Formula	Symmetry	Functional	Remark	Formation energy [eV per atom]
TaMo3S7Te	Cm	PBEsol	doubtful: it includes the strain energy of another functional's geometry	-0.93
Nb7WCN5	Amm2, #38	SevenNet-l3i5 (machine-learned potential)	-	-0.74
Sn5As3	R3m, #160	PET-OMAD-S (machine-learned potential)	-	-0.03
Ta2SiN	P4/mmm, #123	PET-OMat-S (machine-learned potential)	-	-0.05